* hydroxylated monoclinic HfO2(-111) surface (2.3 terminal OH/nm², 2.3 bridging OH/nm²), N atom (bonded to C and W; one of 2 alike) of intact adsorbed W(NtBu)2(NMe2)2, coverage 0.57 per nm²: r²SCAN+rVV10 (remark: at best metastable, as a reacted form is lower) bond distance R(N–C) 1.44 angstrom, bond distance R(N–W) 1.74 angstrom, vertical distance above the highest heavy atom of the adsorbate-free surface 2.0 angstrom
* β-Si3N4 (0001) with surface densities of 6.0 nm⁻² for NH2 and 6.0 nm⁻² for NH, N atom (in C8H20N3W; bonded to C and W; one of 2 alike) of the adsorbed product of the step N-W(NtBu)2(NMe2)* + NH3 → N-W(NtBu)2(NH2)* + HNMe2 (earlier: W(NtBu)2(NMe2)2 binds at N-H and loses NMe2 as HNMe2), coverage 0.67 per nm²: r²SCAN+rVV10 (remark: the product may have lower forms) bond distance R(N–C) 1.45 angstrom, bond distance R(N–W) 1.78 angstrom, vertical distance above the highest heavy atom of the adsorbate-free surface 2.4 angstrom
* surface-hydroxylated m-ZrO2(-111) (4.5 OH_br/nm²), N atom (in C6H17HfN2O; bonded to 2 C and Hf, and to Zr of the surface) of the adsorbed product of the step O-Hf(NEtMe)3* + H2O → O-Hf(NEtMe)2(OH)* + HNEtMe (earlier: Hf(NEtMe)4 binds at O-H and loses NEtMe as HNEtMe), coverage 0.75 per nm²: r²SCAN+rVV10 (remark: the product may have lower forms) bond distance R(N–C) 1.47 angstrom, bond distance R(N–Hf) 2.16 angstrom, N–Zr(surf) bond length 2.52 angstrom, vertical distance above the highest heavy atom of the adsorbate-free surface 1.0 angstrom
* hydroxylated wurtzite ZnO(0001) with a bridging OH density of 5.6 × 10¹⁴ cm⁻², N atom (in C8H21N2Sn; bonded to 2 C and Sn, and to Zn of the surface; one of 2 alike) of the adsorbed product of the step O-H* + Sn(tBu)(NMe2)3 → O-Sn(tBu)(NMe2)2* + HNMe2, coverage 0.92 per nm²: r²SCAN+rVV10 (remark: the slab has an unscreened polarization field; the product may have lower forms) bond distance R(N–C) 1.46 angstrom, bond distance R(N–Sn) 2.20 angstrom, N–Zn(surf) bond length 2.08 angstrom, vertical distance above the highest heavy atom of the adsorbate-free surface 0.8 angstrom